Computed values

At the B3LYP-D4/C-PCM with no outer waters level, aqueous-phase [Cu(SO4)(H2O)5] (octahedral, doublet, ligand bound by 1 sulfuryl O; ligand, in any protonation state: sulfate) shows a length of the O–H bond to the most positive H atom of 0.972 Å, a ZPE of 367.9 kJ/mol and a Cu coordination number of 6.
According to B3LYP-D4/C-PCM with no outer waters, aqueous-phase [Sb(C2H3O2)(OH)2(H2O)] (seesaw, singlet, ligand bound by 1 carboxyl O; ligand, in any protonation state: acetate) has a length of the O–H bond to the most positive H atom of 0.971 Å, a ZPE of 260.0 kJ/mol and a Sb coordination number of 4.
At the B3LYP-D4/C-PCM with no outer waters level, [Ru(HCO3)(OH)(H2O)4]+ (solvent: water) (octahedral, doublet, ligand bound by 1 O, protonated at O; ligand, in any protonation state: carbonate) shows a length of the O–H bond to the most positive H atom of 0.973 Å, a ZPE of 380.8 kJ/mol and a Ru coordination number of 6.
According to B3LYP-D4/C-PCM with no outer waters, [Ru(H2PO4)(H2O)5]+ (solvent: water) (octahedral, singlet, ligand bound by 1 phosphoryl O, protonated at phosphoryl O ×2; ligand, in any protonation state: phosphate) has a length of the O–H bond to the most positive H atom of 0.973 Å, a ZPE of 435.6 kJ/mol and a Ru coordination number of 6.
According to B3LYP-D4/C-PCM with no outer waters, aqueous [Ru(C3H4N2)(OH)(H2O)4]⁺ (octahedral, singlet, ligand bound by 1 ring N, protonated at ring N; ligand, in any protonation state: imidazole) has a length of the O–H bond to the most positive H atom of 0.971 Å, a ZPE of 488.7 kJ/mol and a Ru coordination number of 6.
According to B3LYP-D4/C-PCM with no outer waters, aqueous-phase [Bi(NH3)5(H2O)2]3+ (distorted pentagonal bipyramidal, singlet) has a length of the O–H bond to the most positive H atom of 0.970 Å, a ZPE of 621.3 kJ/mol and a Bi coordination number of 7.
At the B3LYP-D4/C-PCM with no outer waters level, aqueous [Zr(HPO4)(OH)2(H2O)3] (pentagonal bipyramidal, singlet, ligand bound by 2 phosphoryl O, protonated at phosphoryl O; ligand, in any protonation state: phosphate) shows a length of the O–H bond to the most positive H atom of 0.971 Å, a ZPE of 331.2 kJ/mol and a Zr coordination number of 7.
According to B3LYP-D4/C-PCM with no outer waters, Sn(HO2)2(OH)4²⁻ (aq) (octahedral, singlet, ligand bound by 2 O, protonated at O ×2; ligand, in any protonation state: peroxide) has a length of the O–H bond to the most positive H atom of 0.970 Å, a ZPE of 221.8 kJ/mol and a Sn coordination number of 6.
At the B3LYP-D4/C-PCM with no outer waters level, aqueous-phase [NbO(OH)3(H2O)2] (distorted octahedron, spin multiplicity 1) shows a length of the O–H bond to the most positive H atom of 0.971 Å, a ZPE of 235.9 kJ/mol and a Nb coordination number of 6.
At the B3LYP-D4/C-PCM with no outer waters level, aqueous-phase [Cu(C5HF6O2)(H2O)2] (distorted tetrahedral, singlet, ligand bound by 2 carbonyl O; ligand, in any protonation state: hexafluoroacetylacetonate) shows a length of the O–H bond to the most positive H atom of 0.971 Å, a ZPE of 294.4 kJ/mol and a Cu coordination number of 4.
According to B3LYP-D4/C-PCM with no outer waters, aqueous [Zn(C6H4O2)(H2O)4] (octahedral, singlet, ligand bound by 2 phenolic O; ligand, in any protonation state: catecholate) has a length of the O–H bond to the most positive H atom of 0.971 Å, a ZPE of 478.4 kJ/mol and a Zn coordination number of 6.
According to B3LYP-D4/C-PCM with no outer waters, aqueous-phase [MoO2(C2H5O2)(OH)(H2O)] (distorted octahedral, singlet, ligand bound by 1 alcohol O and 1 alcohol OH, protonated at coordinated alcohol O; ligand, in any protonation state: ethylene glycol) has a length of the O–H bond to the most positive H atom of 0.971 Å, a ZPE of 315.3 kJ/mol and a Mo coordination number of 6.
According to B3LYP-D4/C-PCM with no outer waters, [Pd(NH2OH)(H2O)3]²⁺(aq) (square planar, singlet, ligand bound by 1 amine N, protonated at O on N; ligand, in any protonation state: hydroxylamine) has a length of the O–H bond to the most positive H atom of 0.975 Å, a ZPE of 317.5 kJ/mol and a Pd coordination number of 4.
At the B3LYP-D4/C-PCM with no outer waters level, aqueous-phase [Pt(OH)2(H2O)2] (SP-4 geometry, singlet spin state) shows a length of the O–H bond to the most positive H atom of 0.974 Å, a ZPE of 200.2 kJ/mol and a Pt coordination number of 4.
At the B3LYP-D4/C-PCM with no outer waters level, aqueous [HfF(OH)(H2O)5]²⁺ (distorted pentagonal bipyramidal, singlet) shows a length of the O–H bond to the most positive H atom of 0.972 Å, a ZPE of 359.1 kJ/mol and a Hf coordination number of 7.
At the B3LYP-D4/C-PCM with no outer waters level, [SnF3(H2O)3]+ (solvent: water) (singlet with an octahedral ligand arrangement) shows a length of the O–H bond to the most positive H atom of 0.977 Å, a ZPE of 212.7 kJ/mol and a Sn coordination number of 6.
According to B3LYP-D4/C-PCM with no outer waters, the monoanion [Cu(C6H4O2)(OH)(H2O)]⁻ in water solution (square planar, doublet, ligand bound by 2 phenolic O; ligand, in any protonation state: catecholate) has a length of the O–H bond to the most positive H atom of 0.971 Å, a ZPE of 323.7 kJ/mol and a Cu coordination number of 4.
According to B3LYP-D4/C-PCM with no outer waters, Fe(CN)4(H2O)2²⁻ (aq) (octahedral, singlet, ligand bound by 4 C; ligand, in any protonation state: cyanide) (remark: a species may have a lower form) has a length of the O–H bond to the most positive H atom of 0.970 Å, a ZPE of 217.1 kJ/mol and a Fe coordination number of 6.
According to B3LYP-D4/C-PCM with no outer waters, aqueous-phase [Pb(C6H4O2)(H2O)2] (distorted seesaw, singlet, ligand bound by 2 phenolic O; ligand, in any protonation state: catecholate) has a length of the O–H bond to the most positive H atom of 0.971 Å, a ZPE of 346.2 kJ/mol and a Pb coordination number of 4.
At the B3LYP-D4/C-PCM with no outer waters level, aqueous [Mn(NH3)2(OH)(H2O)2]⁺ (trigonal bipyramidal, sextet) shows a length of the O–H bond to the most positive H atom of 0.971 Å, a ZPE of 351.9 kJ/mol and a Mn coordination number of 5.
At the B3LYP-D4/C-PCM with no outer waters level, NbOF3(OH)2²⁻ (aq) (singlet with an octahedral ligand arrangement) shows a length of the O–H bond to the most positive H atom of 0.969 Å, a ZPE of 87.6 kJ/mol and a Nb coordination number of 6.
According to B3LYP-D4/C-PCM with no outer waters, Sn(C2O4)(OH)2²⁻ (aq) (distorted seesaw, singlet, ligand bound by 2 carboxyl O; ligand, in any protonation state: oxalate) has a length of the O–H bond to the most positive H atom of 0.970 Å, a ZPE of 128.7 kJ/mol and a Sn coordination number of 4.
At the B3LYP-D4/C-PCM with no outer waters level, aqueous [Bi(C2H3N3)(H2O)7]³⁺ (square antiprismatic, singlet, ligand bound by 1 ring N, protonated at ring N; ligand, in any protonation state: 1,2,4-triazole) shows a length of the O–H bond to the most positive H atom of 0.972 Å, a ZPE of 607.5 kJ/mol and a Bi coordination number of 8.
At the B3LYP-D4/C-PCM with no outer waters level, aqueous [Sc(H2PO4)(H2O)5]²⁺ (octahedral, singlet, ligand bound by 1 phosphoryl O, protonated at phosphoryl O ×2; ligand, in any protonation state: phosphate) shows a length of the O–H bond to the most positive H atom of 0.972 Å, a ZPE of 416.3 kJ/mol and a Sc coordination number of 6.
At the B3LYP-D4/C-PCM with no outer waters level, aqueous-phase [SbCl(OH)2] (trig. pyramidal, 2S + 1 = 1) shows a length of the O–H bond to the most positive H atom of 0.974 Å, a ZPE of 69.5 kJ/mol and a Sb coordination number of 3.
According to B3LYP-D4/C-PCM with no outer waters, [La(C2H6O7P2)(H2O)6]+ (solvent: water) (square antiprismatic, singlet, ligand bound by 2 phosphoryl O, protonated at alcohol O and phosphoryl O ×2; ligand, in any protonation state: 1-hydroxyethane-1,1-diphosphonate) has a length of the O–H bond to the most positive H atom of 0.973 Å, a ZPE of 655.7 kJ/mol and a La coordination number of 8.
According to B3LYP-D4/C-PCM with no outer waters, Co(SO4)2(H2O)4²⁻ (aq) (octahedral, quartet, ligand bound by 2 sulfuryl O; ligand, in any protonation state: sulfate) has a length of the O–H bond to the most positive H atom of 0.970 Å, a ZPE of 354.0 kJ/mol and a Co coordination number of 6.
At the B3LYP-D4/C-PCM with no outer waters level, [Ru(C2H2O2S)(H2O)4]+ (solvent: water) (octahedral, doublet, ligand bound by 1 carboxyl O and 1 thiol S; ligand, in any protonation state: thioglycolate) shows a length of the O–H bond to the most positive H atom of 0.973 Å, a ZPE of 378.7 kJ/mol and a Ru coordination number of 6.
According to B3LYP-D4/C-PCM with no outer waters, aqueous-phase [Zr(H2NSO3)(OH)3(H2O)3] (capped octahedral, singlet, ligand bound by 1 sulfuryl O; ligand, in any protonation state: sulfamate) has a length of the O–H bond to the most positive H atom of 0.971 Å, a ZPE of 404.8 kJ/mol and a Zr coordination number of 7.
At the B3LYP-D4/C-PCM with no outer waters level, aqueous-phase [GeF2(OH)2(H2O)2] (singlet with an octahedral ligand arrangement) shows a length of the O–H bond to the most positive H atom of 0.973 Å, a ZPE of 213.5 kJ/mol and a Ge coordination number of 6.
At the B3LYP-D4/C-PCM with no outer waters level, aqueous-phase [Zr(O2)(OH)2(H2O)2] (roughly trigonal prismatic, singlet, ligand bound by 2 O; ligand, in any protonation state: peroxide) shows a length of the O–H bond to the most positive H atom of 0.971 Å, a ZPE of 201.0 kJ/mol and a Zr coordination number of 6.
According to B3LYP-D4/C-PCM with no outer waters, aqueous [Ti(OH)(H2O)5]²⁺ (octahedral, doublet) has a length of the O–H bond to the most positive H atom of 0.972 Å, a ZPE of 352.0 kJ/mol and a Ti coordination number of 6.